- LaAu<sub>5</sub>Ga<sub>2</sub>Sn (space group P4/mmm), point defect Zn<sub>Ga</sub>, 1 in 8: HSE substitution energy 0.34 eV
- In<sub>3</sub>Ga<sub>5</sub>Se<sub>4</sub>S<sub>4</sub> (space group P1), point defect As<sub>S</sub> (site 2 of 4), 1 in 8: rVV10 substitution energy 1.58 eV